According to ωB97M-V//ωB97X-D3(BJ), the reaction CF₃CHFCHF₂(g) + e⁻ → CF₃CHF⁻(g) + CHF₂⁺(g) + e⁻ (parent molecule: 1,1,1,2,3,3-hexafluoropropane) (remark: not checked against measurements) has a thermochemical threshold energy at 0 K of 10.99 eV.